First-principles data

- β-tin(110) surface in I4<sub>1</sub>/amd, 8.4 Å film: DFT-LDA (remark: doubtful: it includes the strain energy of another functional's geometry) surface energy per unit area 0.75 J/m^2 [measured: Sn (I41/amd): mean surface energy 0.685 J/m² (solid-vapour, at the melting point)]
- Nb<sub>2</sub>Ti<sub>3</sub>N<sub>5</sub>(110) surface in I4/mmm, 6.4 Å film: DFT (PBEsol) surface energy per unit area 1.51 J/m^2
- SC16 aluminum arsenide(001) surface, 7.0 Å film: MACE-MPA-0+D3(BJ) (machine-learned potential) surface energy per unit area 0.62 J/m^2
- Ag2Cu3Cl4Br in R3m, (11-20) surface, 3.9 Å film: DFT-LDA (remark: doubtful: it includes the strain energy of another functional's geometry) surface energy per unit area 0.19 J/m^2
- In2GaAlO6 in R-3, (11-20) surface, 10.5 Å film: DFT (PBE) (remark: doubtful: it includes the strain energy of another functional's geometry) surface energy per unit area 0.78 J/m^2
- calcium carbide-I(110) surface in I4/mmm, 10.8 Å film: PBEsol+D3 (remark: doubtful: it includes the strain energy of another functional's geometry) surface energy per unit area 0.57 J/m^2
- GaAl4N5 in C2/m, (100) surface, 8.4 Å film: SevenNet-0 (machine-learned potential) surface energy per unit area 3.59 J/m^2
- SnAl<sub>3</sub>Y<sub>2</sub>Si(010) surface in Cm, 6.2 Å film: PET-OMAD-S (machine-learned potential) surface energy per unit area 1.11 J/m^2